BaSr3Li4Sb4 (space group C2/m) / DFT (r2SCAN) / theoretical density: 4.340 g/cm3 / ⟨d_NN⟩: 3.017 Å / lattice parameter along the a axis: 19.24 Å / lattice parameter b: 4.830 Å / c-axis length: 8.367 Å / angle β between the conventional lattice vectors a and c: 115.8 deg
Al3PtRu2 (space group P4/mmm, no. 123) / PET-OMat-S (machine-learned potential) / mean atomic volume: 13.8 Å³/atom
W2RuPt (space group P4/mmm) / MS-B86bl / electronic DOS in a window of about ±0.2 eV centered on the Fermi energy: 0.485 states/eV per atom / Fermi-surface average of v_F: 6.386 10⁵ m/s
TaRb2FrO4 (space group I-42m, no. 121) / HISS (remark: without LO-TO splitting) / highest Γ-point phonon frequency: 868 cm^-1